Computed values

- U2Co2In (space group No. 127): DFT-HSE06 DOS within ~0.2 eV of EF 0.510 states/eV per atom
- TiWO3 (space group No. 12), (100)-oriented surface, film 20.8 angstroms in thickness: DFT-r2SCAN DOS within ~0.2 eV of EF 0.507 states/eV per atom
- BaScIrO6 (space group No. 149), (11-20)-oriented surface, film 8.0 angstroms in thickness: DFT-PBEsol DOS within ~0.2 eV of EF 0.444 states/eV per atom, spin polarization around the Fermi energy 59.45 %, maximum spin magnetic moment on a single atom 0.908 μ_B
- Nb2VC2 (space group No. 12), (001)-oriented surface, film 5.5 angstroms in thickness: DFT-r2SCAN DOS within ~0.2 eV of EF 0.692 states/eV per atom
- CoGa2Al6 (space group No. 189), (10-10)-oriented surface, film 5.9 angstroms in thickness: DFT-PBEsol DOS within ~0.2 eV of EF 0.550 states/eV per atom
- Ta5Rh4Pt (space group No. 123), (101)-oriented surface, film 11.2 angstroms in thickness: HISS DOS within ~0.2 eV of EF 0.539 states/eV per atom
- Ti2Pt (space group I4/mmm), (100) surface, 9.4 Å film: rev-vdW-DF2 DOS within ~0.2 eV of EF 0.922 states/eV per atom
- YMn2B2 (space group No. 139), (100)-oriented surface, film 3.4 angstroms in thickness: PBEsol+SOC DOS within ~0.2 eV of EF 0.977 states/eV per atom, maximum spin magnetic moment on a single atom 2.621 μ_B, largest absolute orbital contribution to an atom's magnetic moment 0.011 μ_B
- HfFePtAl (space group No. 216), (110)-oriented surface, film 8.7 angstroms in thickness: mBEEF DOS within ~0.2 eV of EF 0.591 states/eV per atom, spin polarization around the Fermi energy -28.16 %, maximum spin magnetic moment on a single atom 2.576 μ_B
- TiPtCuAl (space group No. 216), (110)-oriented surface, film 10.8 angstroms in thickness: optB88-vdW DOS within ~0.2 eV of EF 0.564 states/eV per atom
- MgY4In3, (100)-cut slab, approx. thickness: 10 Å, orientation: {110} (parent cubic basis), substitution: Ga for outermost In: DFT-PBEsol DOS within ~0.2 eV of EF 0.870 states/eV per atom
- Sc3Te4 (space group No. 12), (001)-oriented surface, film 6.3 angstroms in thickness: EV93 DOS within ~0.2 eV of EF 0.554 states/eV per atom
- Pd2PtGe2 (space group No. 36): DFT-r2SCAN DOS within ~0.2 eV of EF 0.326 states/eV per atom
- NiCuTe (space group P4/nmm), (001) surface, 5.8 Å film: SCAN+rVV10 (remark: doubtful: the k-mesh, or the interpolation on it, may be too coarse) DOS within ~0.2 eV of EF 0.823 states/eV per atom
- V5W2Cr (space group No. 139), (100)-oriented surface, film 10.6 angstroms in thickness: DFT-PBEsol DOS within ~0.2 eV of EF 1.093 states/eV per atom
- TaCo2Ni (space group R-3m), (0001) surface, 6.2 Å film: DFT-r2SCAN DOS within ~0.2 eV of EF 0.681 states/eV per atom, spin polarization around the Fermi energy -67.82 %, maximum spin magnetic moment on a single atom 1.140 μ_B
- BaMgCu (space group No. 129), (100)-oriented surface, film 10.8 angstroms in thickness: DFT-PBEsol DOS within ~0.2 eV of EF 0.788 states/eV per atom
- AuBi (space group No. 194), (10-10)-oriented surface, film 4.0 angstroms in thickness: DFT-r2SCAN DOS within ~0.2 eV of EF 0.256 states/eV per atom
- WCo2Ni (space group I4/mmm), (100) surface, 7.2 Å film: DFT-HSE06 DOS within ~0.2 eV of EF 0.709 states/eV per atom
- BaFeSi3, (100) film, about 8 Å thick (on the ordered crystal's own axes), with Cu for the outermost Fe: vdW-DF-cx DOS within ~0.2 eV of EF 0.478 states/eV per atom
- Sc6SiS5 (space group C2/m), (010) surface, 5.5 Å film: EV93 DOS within ~0.2 eV of EF 0.437 states/eV per atom
- RuRh4 (space group No. 166), (10-11)-oriented surface, film 9.2 angstroms in thickness: OFR2 DOS within ~0.2 eV of EF 1.432 states/eV per atom
- TaNbMoP3 (space group No. 8), (010)-oriented surface, film 6.5 angstroms in thickness: HSE03+SOC DOS within ~0.2 eV of EF 0.558 states/eV per atom
- TiSnSe4 (space group C2/m), sheet, 2 layers: TM DOS within ~0.2 eV of EF 0.229 states/eV per atom